Simulation summary

[DFT-PBEsol] double perovskite strontium aluminum niobate, substitutional Zn impurity at the Al site (ZnAl), 1 out of 4 (remark: doubtful): net spin moment of the cell = 0.998 μB
[DFT-HSE06] Ti2NbCN2 (space group I4mm), (100) surface, 9.1 Å film (remark: doubtful: it includes the strain energy of another functional's geometry): surface energy = 3.01 J/m²
[MACE-MPA-0 (machine-learned potential)] CeRhIn5 (space group P4/mmm), Ru substituting for Rh, 1 in 4: substitution energy = 1.01 eV
[PBEsol+D3] Al2S2Se (space group C2/m) (remark: doubtful: it includes the strain energy of another functional's geometry): energy of formation = -1.02 eV per atom
[HISS] CdPb2SeTe2 (space group C2/m), (110) surface plane, 8.3 Å thick film: ionization potential = 5.29 eV
[N12] Ni6Pd (space group I4/mmm), substitutional Co impurity at the Ni site (CoNi) (site 2 of 3), 1 out of 30 (remark: doubtful: it includes the strain energy of another functional's geometry): substitution energy = -0.06 eV
[rev-vdW-DF2] beta-Ni4Mo, (101) surface plane, 11.9 Å thick film (remark: doubtful: it includes the strain energy of another functional's geometry): surface energy = 3.00 J/m²
[DFT-PBEsol] AlCo2Ir (space group P4/mmm), (110) surface plane, 3.7 Å thick film: density of states within about 0.2 eV of the Fermi level = 1.267 states/eV per atom, spin polarisation near the Fermi level = -40.21 %, largest spin moment on one atom = 1.159 μB
[rev-vdW-DF2] Ag5Au7 (space group C2/m) (remark: doubtful): density of states within about 0.4 eV of the Fermi level = 0.262 states/eV per atom
[DFT-HSE06] L12 Ni3Pt (space group Pm-3m), (111) surface plane, 4.2 Å thick film: net moment = 0.88 μB per atom
[DFT-r2SCAN] Rh2Cr (space group P-62m), (10-10) surface plane, 18.4 Å thick film (remark: doubtful): density of states within about 0.2 eV of the Fermi level = 1.009 states/eV per atom, spin polarisation near the Fermi level = 47.85 %, largest spin moment on one atom = 3.440 μB
[MGGAC] Pt5CuP (space group P4/mmm): density of states within about 0.4 eV of the Fermi level = 0.673 states/eV per atom
[DFT-PBEsol] AgPdS4 (space group P2/c), (010) surface plane, 7.7 Å thick film: surface energy = 0.25 J/m²
[DFT-HSE06] Sn2CdS3 (space group Imm2), neutral Cd-site vacancy (VCd), pure-element reservoirs, 30-atom supercell (remark: doubtful: it includes the strain energy of another functional's geometry): defect formation energy = 1.97 eV
[PET-OMAD-S (machine-learned potential)] SnGe7C2 (space group I-4m2): elastic constant C44 = 50.51 GPa, Poisson's ratio (Hill average) = 0.312, Vickers hardness (empirical estimate) = 5.635 GPa, longitudinal speed of sound in a polycrystal = 4.880 km/s, transverse speed of sound in a polycrystal = 2.551 km/s, elastic Debye temperature = 319.2 K
[DFT-PBEsol] TlOsO3 (space group R-3): energy of formation = -0.92 eV per atom
[BEEF-vdW] CdZn4S4Se (space group I-4) (remark: doubtful: it includes the strain energy of another functional's geometry): energy of mixing from Cd5S4Se and Zn5S4Se in the I-4 structure = 4.969 meV/atom
[DFT-r2SCAN] AlAg2Te3 (space group Cc): lattice constant a = 7.717 Å, lattice constant b = 13.46 Å, lattice constant c = 7.545 Å
[DFT-PBEsol] Al2NiPtCo4 (space group C2/m), substitutional Sn impurity at the Al site (SnAl), 1 out of 8: density of states within about 0.4 eV of the Fermi level = 1.124 states/eV per atom, spin polarisation near the Fermi level = -53.05 %, net spin moment of the cell = 21.73 μB, largest spin moment on one atom = 1.379 μB
[DFT-HSE06] Cd5STe4 (space group Cm), substitutional Se impurity at the Te site (SeTe) (site 4 of 4), 1 out of 12: computed widest gap near the Fermi level = 1.397 eV, computed gap between filled and empty levels = 1.397 eV
[r²SCAN+SOC] AlBa2 (space group P-62m), (10-10) surface plane, 22.7 Å thick film: work function = 2.03 eV
[AM05] Sn2PdPt3La2 (space group P3m1), (11-20) surface plane, 6.9 Å thick film (remark: doubtful: it includes the strain energy of another functional's geometry): surface energy = 1.25 J/m²
[HSE06+D3] LiCN4H2O (space group P-1), nanosheet, 1-layer slab: ionization potential = 6.43 eV
[DFT-PBEsol] Ag2ScSb (space group P4/mmm), substitutional Ta impurity at the Sc site (TaSc), 1 out of 8: density of states within about 0.4 eV of the Fermi level = 0.354 states/eV per atom